Calculated properties

Crystal & Space group & Case & Method & Remark & Calculated band-gap energy [eV] & observed \\
\hline
Si5C3 & R3m & at 2 GPa & PBE & - & 0.00 & - \\
MgZnO$_2$ & Pm & +1% (001) biaxial strain & HSE06@PBE & - & 3.87 & Mg0.5Zn0.5O (alloy): band gap = 4.5 eV (film, metastable solid solution) \\
Ge$_5$SnN$_8$ & Pm & +0.5% (100) biaxial strain & HSE06 & - & 2.67 & - \\
SnGe$_3$Se$_4$ & - & 2D slab, -1.6% equibiaxial in-plane strain & rSCAN & doubtful: it relaxed to a cell whose proportions differ from the given one's by over 8% & 1.31 & - \\
GeSi$_2$N$_4$ & Pm & - & PBE & - & 3.77 & - \\
MgGe$_2$HfO$_5$ & P3m1 & - & rVV10 & - & 0.78 & - \\
AuIn & Pm-3m & - & WC & - & 0.00 & AuIn (phase not stated): band gap = 0 eV (a metal, no gap) \\
CuAu-ordered GaAlAs$_2$ & - & - & PBE & - & 0.85 & - \\
Mg$_2$CdZnO$_4$ & P3m1 & ordered, space group P3m1, 10% unlike pairs & HSE06 & - & 2.23 & - \\
LiAgO & R3m & - & r2SCAN & - & 0.00 & - \\
GeS & - & sheet, -1.2% biaxial strain in its plane & PBE0@PBE & - & 3.04 & - \\
Ir$_2$GaSb & P-6m2 & +4.5% [11-20]/[1-100] shear strain & PBE & - & 0.00 & - \\
8H-ZnS & - & - & PBE & - & 2.16 & band gap = 3.83 eV (8H) \\
CuAl2-type AgIn$_2$ & - & -0.8% (001) biaxial strain & r2SCAN & - & 0.00 & unstrained AgIn2 (C16, I4/mcm): band gap = 0 eV (a metal, no gap) \\
YGaP$_2$ & P-4m2 & - & HSE06@PBE & - & 1.02 & - \\
Ge$_2$HfN$_4$ & P2$_1$/m & - & PBE0 & - & 3.59 & - \\